{"compound": "VIr3", "space_group": "Pm-3m", "method": "r²SCAN+D3(BJ)+SOC", "density of states within about 0.4 eV of the Fermi level [states/eV per atom]": 0.596}
{"compound": "ZnHfO3", "space_group": "R-3, #148", "method": "rMS-RPBEl", "remark": "doubtful", "hole mass (harmonic mean over directions) [m_e]": 1.647}
{"compound": "TeS", "space_group": "C2, #5", "method": "r²SCAN+D3(BJ)-ATM+SOC", "formation energy [eV per atom]": -0.01}
{"compound": "Hf4Bi7Sb", "space_group": "I-42m, #121", "method": "r²SCAN+SOC", "energy of mixing from HfSb2 and HfBi2 in the P4/nmm structure [meV/atom]": -3.733}
{"compound": "Y3AsS2", "space_group": "Immm", "method": "HSEsol", "density of states within about 0.2 eV of the Fermi level [states/eV per atom]": 0.324}
{"compound": "BaPdP", "space_group": "P2_13, #198", "system": "neutral point defect V_Ba, 24-atom cell, from the pure elements", "method": "r²SCAN+SOC", "remark": "doubtful: it includes the strain energy of another functional's geometry", "formation energy [eV]": 3.14}
{"compound": "Zr2HfTaC2N2", "space_group": "C2/m, #12", "method": "r²SCAN+rVV10", "calculated band gap [eV]": 0.00}
{"compound": "BaIrSO", "space_group": "P2_1/m, #11", "method": "HISS", "remark": "doubtful: it includes the strain energy of another functional's geometry", "energy of mixing from BaIrO2 and BaIrS2 in the Cmcm structure [meV/atom]": 68.73}
{"compound": "HfIrCu4", "space_group": "F-43m", "system": "Ta substituting for Hf, 1 in 4", "method": "r2SCAN", "lattice constant a [Å]": 6.770, "mean distance from the doped site to its 16 nearest neighbours [Å]": 2.816, "change in volume per atom [%]": -0.980}
{"compound": "La3CrAlS7", "space_group": "P6_3, #173", "system": "point defect As_S (site 1 of 3), 1 in 14", "method": "r²SCAN+rVV10", "substitution energy [eV]": 2.52}
{"compound": "ordered Ta0.375Nb0.625", "space_group": "P4/mmm, #123", "system": "(110) slab, 6.9 Å film", "method": "HSE06", "remark": "doubtful: it includes the strain energy of another functional's geometry", "surface energy [J/m²]": 2.37}
{"compound": "Y2Pd2Ga3", "space_group": "C2/m, #12", "system": "neutral point defect V_Pd, 28-atom cell, from the pure elements", "method": "r2SCAN", "formation energy [eV]": 2.06}
{"compound": "Ba3Fe2BiO9", "space_group": "P-3m1, #164", "system": "neutral point defect V_Fe, 30-atom cell, from the pure elements", "method": "HSE06", "remark": "doubtful: it includes the strain energy of another functional's geometry", "formation energy [eV]": 7.75}
{"compound": "Pt2Al3", "space_group": "P-3m1, #164", "system": "point defect Ga_Al (6-fold site), 1 in 27", "method": "r2SCAN", "lattice constant a [Å]": 4.211, "lattice constant c [Å]": 5.190, "mean distance from the doped site to its 6 nearest neighbours [Å]": 2.592, "change in volume per atom [%]": 0.108}
{"compound": "Mg2AgInTe4", "space_group": "I-42m, #121", "system": "point defect Sc_In, 1 in 5", "method": "r²SCAN+rVV10", "substitution energy [eV]": -1.71}
{"compound": "Ba2PtSi", "space_group": "Amm2", "method": "r2SCAN", "volume [Å³ per atom]": 31.4}